Calculations on AgAlZr [P$\bar{6}$m2] with r²SCAN yield an E$_{f}$ of -0.3 eV atom⁻¹. With PBEsol, we obtain for hafnium on the zirconium site (Hf$_\text{Zr}$) (site 2 of 3) in N$_{2}$Zr$_{5}$ [P$\bar{1}$] (1-in-20 replacement) a substitution energy of 0.0 eV. Calculations on the (110) surface of Y2ZrAs3 [I4/mmm] (8.4 Å film) with r²SCAN yield a calculated electronic band gap of 0.0 eV. Calculations on gallium on the carbon site (Ga$_\text{C}$) in AgCKO$_{3}$ [Ibca] (1-in-4 replacement) with r²SCAN yield a lattice parameter a of 5.780 Å, a b lattice parameter of 5.866 Å, a unit-cell parameter c of 21.14 Å, a mean dopant–neighbour distance over the 3 closest atoms of 1.770 Å and a change in average atomic volume of 3.539 %. Calculations on WC-type CMo with PBEsol+DMFT yield a largest paramagnetic-state d-shell local moment at long times of 0.079 Bohr magnetons and a highest instantaneous on-site magnetic moment of the d electrons of 1.703 Bohr magnetons. Calculations on a (0 0 1)-oriented surface of Ta$_{3}$W$_{4}$ [I4/mmm] (film thickness 11.3 Å) with r²SCAN+SOC yield a DOS within ~0.2 eV of E$_{F}$ of 0.856 states/eV per atom. Calculations on the neutral titanium vacancy (V$_\text{Ti}$) in Co$_{4}$MnTi [F$\bar{4}$3m] (cell size N$_{atoms}$ = 24) with PBEsol yield a DOS within ~0.4 eV of E$_{F}$ of 1.185 states/eV per atom, a spin polarization P close to the Fermi level of -35.40 %, a total magnetic moment per cell of 34.09 Bohr magnetons and a largest atomic spin magnetic moment of 3.413 Bohr magnetons. Calculations on a neutral iron antisite on the chromium site (Fe$_\text{Cr}$) in CrFe$_{2}$Ni$_{5}$ [I4/mmm] (32-atom supercell, referenced to the pure elements) with PET-OMat-S (machine-learned potential) yield a formation energy E$_{f}$ of -0.4 eV.